DD-RSH-CAM predicts that Ga at the Mo position in 2H-molybdenum(IV) telluride in P63/mmc, no. 194 (remark: this charge state isn't settled) has a nearest-neighbour Ga–Te distance, charge state +1 of 2.69 Å, a Ga displacement from the ideal lattice site, charge state +1 of 1.06 Å, a nearest-neighbour Ga–Te distance, charge state 0 of 2.67 Å, a Ga displacement from the ideal lattice site, charge state 0 of 1.10 Å, a nearest-neighbour Ga–Te distance, charge state -1 of 2.76 Å and a Ga displacement from the ideal lattice site, charge state -1 of 0.10 Å.